Computed values

| formula | system | method | remark | result |
|---|---|---|---|---|
| bare β-Ga2O3(010) | band of the skeletal bend at Mo bonded to Cl and four O (mixed with the skeletal bend at Ga bonded to Cl and three O; one mode per cell) at the reacting site after the step MoO2Cl2 → MoO2Cl* + Cl*, 1.4 nm² cell | rev-vdW-DF2 | not checked against measurements; other bonds also changed, which the equation doesn't show; the product may have lower forms; less sure, as it couples to atoms that were held | absolute IR intensity A per cell (E-field perpendicular to the surface) 14 km/mol |
| pristine m-HfO2(-111) surface | band of the antisymmetric Mo-F stretch of F bonded to Hf and Mo (one mode per cell) at the reacting site after the step MoF6 → MoF5* + F*, 1.3 nm² per periodic cell | PBEsol | not checked against measurements; other bonds also changed, which the equation doesn't show; the product may have lower forms; less sure, as it couples to atoms that were held; rough, from few k-points | infrared intensity per cell, sum of the two in-plane polarizations 91 km/mol |
| hydroxylated α-cristobalite SiO2(101) (single silanols, 4.9 OH/nm²) | band of the bend of OH bonded to Si (the higher in wavenumber of 2 such; one mode per cell) at the reacting site after the step Al-O-H* + Hf(NMe2)4 → Al-O-Hf(NMe2)3* + HNMe2 (earlier: AlMe3 monomer binds at O-H and loses Me as CH4, then H2O replaces the grafted group's Me with OH, releasing CH4 (twice)), 1.6 nm² per periodic cell | r2SCAN+rVV10 | not checked against measurements; the product may have lower forms | absolute IR intensity A per cell (E-field perpendicular to the surface) 8.1 km/mol |
| amorphous Si3N4 surface carrying 4.3 × 10¹⁴ NH2/cm² and 4.3 × 10¹⁴ NH/cm² | band of the rock of CH3 bonded to Si (the highest in wavenumber of 4 such; 3 modes per cell) at the reacting site after the step N-H* + SiMe3(NMe2) → N-SiMe3* + HNMe2, 1.2 nm² per periodic cell | r2SCAN+rVV10 | not checked against measurements; one small patch, and a learned potential made the glass; the product may have lower forms | absolute IR intensity A per cell (E-field perpendicular to the surface) 73 km/mol |
| clean silicon (100) surface with p(2×2) dimer buckling | band of the symmetric Si-C stretch of CH3 bonded to Si (one mode per cell) at the reacting site after the step SiMe3Cl → SiMe3* + Cl*, 1.2 nm² per periodic cell | r2SCAN+rVV10 | not checked against measurements; the product may have lower forms | absolute IR intensity A per cell (E-field perpendicular to the surface) 3.8 km/mol |
| Ru(0001) with 0.25 ML of O in hcp hollows, (2×2) | band of the in-plane vibration of H bonded to three Ru (the lower in wavenumber of 2 such; one mode per cell) at the reacting site after the step RuCp2 → C10H9Ru* + H* (RuCp2 dissociates at a C-H bond of a ring), 1.0 nm² per periodic cell | PBEsol | not checked against measurements; the product may have lower forms | absolute IR intensity A per cell (E-field perpendicular to the surface) 0.1 km/mol |
| Ge(100)-2×1 saturated with one OH and one H per dimer (OH groups aligned on one side of the row) | band of the Ge-O stretch of O bonded to Ge and Mo (mixed with the Mo-O stretch of O bonded to Ge and Mo; one mode per cell) at the reacting site after the step O-H* + MoO2Cl2 → O-MoO2Cl* + HCl, 1.3 nm² per periodic cell | rev-vdW-DF2 | not checked against measurements; the product may have lower forms | absolute IR intensity A per cell (E-field perpendicular to the surface) 0.9 km/mol |
| bare W(110) | band of the antisymmetric W-C stretch of C bonded to O and three W (mixed with the symmetric W-O stretch of O bonded to C and two W; the higher in wavenumber of 2 such; one mode per cell) at the reacting site after the step Mo(CO)6 → Mo(CO)5* + CO*, 1.1 nm² cell | rev-vdW-DF2 | not checked against measurements; the product may have lower forms | absolute IR intensity A per cell (E-field perpendicular to the surface) 0.4 km/mol |